Simulation summary

When the (110) facet of Nb2FePd in No. 123 (t_film = 6.0 Å) is calculated with HISS, the E_vac − E_F is 4.1 eV.